Calculated properties

r2SCAN run on CuGaTeS (Cc, No. 9) finished: zz component of the Cu electric-field-gradient tensor in its principal axis system = 2.34 ×10²¹ V/m², EFG asymmetry parameter η at the Cu site = 0.88, magnitude of the Cu quadrupole coupling constant = 12.4 MHz, highest-frequency Cu NQR line = 6.97 MHz, zz component of the Ga electric-field-gradient tensor in its principal axis system = 0.64 ×10²¹ V/m², EFG asymmetry parameter η at the Ga site = 0.31
r2SCAN+rVV10 run on PbICl (Pnma) finished: zz component of the Cl electric-field-gradient tensor in its principal axis system = -2.99 ×10²¹ V/m², EFG asymmetry parameter η at the Cl site = 0.75, magnitude of the Cl quadrupole coupling constant = 5.91 MHz, highest-frequency Cl NQR line = 3.22 MHz
r2SCAN+rVV10 run on C6H10AuCl (P41, No. 76) finished: zz component of the Cl electric-field-gradient tensor in its principal axis system = 17.2 ×10²¹ V/m², EFG asymmetry parameter η at the Cl site = 0.16, magnitude of the Cl quadrupole coupling constant = 34.0 MHz, highest-frequency Cl NQR line = 17.1 MHz
r2SCAN+rVV10 run on Cs3Ca2NpS6 (C2/m, No. 12) finished: zz component of the Ca electric-field-gradient tensor in its principal axis system = 1.10 ×10²¹ V/m², EFG asymmetry parameter η at the Ca site = 0.19, magnitude of the Ca quadrupole coupling constant = 1.09 MHz, highest-frequency Ca NQR line = 0.232 MHz
r2SCAN run on Rb2Li2SiO4 (P-1, No. 2) finished: zz component of the Si electric-field-gradient tensor in its principal axis system = -1.91 ×10²¹ V/m², EFG asymmetry parameter η at the Si site = 0.83
r2SCAN run on ScNiIr (Imma, No. 74) finished: zz component of the Sc electric-field-gradient tensor in its principal axis system = -1.16 ×10²¹ V/m², EFG asymmetry parameter η at the Sc site = 0.82, magnitude of the Sc quadrupole coupling constant = 6.17 MHz, highest-frequency Sc NQR line = 1.23 MHz, zz component of the Ni electric-field-gradient tensor in its principal axis system = -2.58 ×10²¹ V/m², EFG asymmetry parameter η at the Ni site = 0.02
r2SCAN+rVV10 run on Tl2PbCeI8 (P2/m, No. 10) finished: zz component of the Tl electric-field-gradient tensor in its principal axis system = 9.91 ×10²¹ V/m², EFG asymmetry parameter η at the Tl site = 0.24, zz component of the Pb electric-field-gradient tensor in its principal axis system = -17.4 ×10²¹ V/m², EFG asymmetry parameter η at the Pb site = 0.20
r2SCAN run on PbPtNpO6 (P-31c, No. 163) finished: zz component of the Pb electric-field-gradient tensor in its principal axis system = -11.3 ×10²¹ V/m², EFG asymmetry parameter η at the Pb site = 0.00, zz component of the O electric-field-gradient tensor in its principal axis system = 10.6 ×10²¹ V/m², EFG asymmetry parameter η at the O site = 0.56, magnitude of the O quadrupole coupling constant = 6.56 MHz, highest-frequency O NQR line = 1.87 MHz
r2SCAN+rVV10 run on MgCd4Se5 (R3m, No. 160) finished: zz component of the Mg electric-field-gradient tensor in its principal axis system = 0.051 ×10²¹ V/m², EFG asymmetry parameter η at the Mg site = 0.00, magnitude of the Mg quadrupole coupling constant = 0.247 MHz, highest-frequency Mg NQR line = 0.074 MHz
r2SCAN run on Mg4Pd5Bi (P4/mmm, No. 123) finished: zz component of the Bi electric-field-gradient tensor in its principal axis system = -8.38 ×10²¹ V/m², EFG asymmetry parameter η at the Bi site = 0.00, magnitude of the Bi quadrupole coupling constant = 85.5 MHz, highest-frequency Bi NQR line = 14.2 MHz
r2SCAN run on RhZnSn (P4/nmm, No. 129) finished: zz component of the Sn electric-field-gradient tensor in its principal axis system = 0.80 ×10²¹ V/m², EFG asymmetry parameter η at the Sn site = 0.00
r2SCAN run on Y2ScGa2 (C2/m, No. 12) finished: zz component of the Sc electric-field-gradient tensor in its principal axis system = -2.24 ×10²¹ V/m², EFG asymmetry parameter η at the Sc site = 0.34, magnitude of the Sc quadrupole coupling constant = 11.9 MHz, highest-frequency Sc NQR line = 2.52 MHz
r2SCAN+rVV10 run on CuCd2InSe4 (Cm, No. 8) finished: zz component of the Cu electric-field-gradient tensor in its principal axis system = 3.03 ×10²¹ V/m², EFG asymmetry parameter η at the Cu site = 0.32, magnitude of the Cu quadrupole coupling constant = 16.1 MHz, highest-frequency Cu NQR line = 8.20 MHz, zz component of the In electric-field-gradient tensor in its principal axis system = -5.37 ×10²¹ V/m², EFG asymmetry parameter η at the In site = 0.48
r2SCAN run on CuVO3 (Im-3) finished: zz component of the V electric-field-gradient tensor in its principal axis system = 1.73 ×10²¹ V/m², EFG asymmetry parameter η at the V site = 0.00, magnitude of the V quadrupole coupling constant = 2.17 MHz, highest-frequency V NQR line = 0.466 MHz, zz component of the O electric-field-gradient tensor in its principal axis system = -2.61 ×10²¹ V/m², EFG asymmetry parameter η at the O site = 0.40
r2SCAN run on RbAl3P6O20 (C2221) finished: zz component of the Rb electric-field-gradient tensor in its principal axis system = -3.93 ×10²¹ V/m², EFG asymmetry parameter η at the Rb site = 0.44, magnitude of the Rb quadrupole coupling constant = 12.7 MHz, highest-frequency Rb NQR line = 6.54 MHz
r2SCAN run on Ca2AlTaO6 (C2/m, No. 12) finished: zz component of the Ca electric-field-gradient tensor in its principal axis system = -2.17 ×10²¹ V/m², EFG asymmetry parameter η at the Ca site = 0.42, magnitude of the Ca quadrupole coupling constant = 2.14 MHz, highest-frequency Ca NQR line = 0.450 MHz, zz component of the Al electric-field-gradient tensor in its principal axis system = -0.21 ×10²¹ V/m², EFG asymmetry parameter η at the Al site = 0.69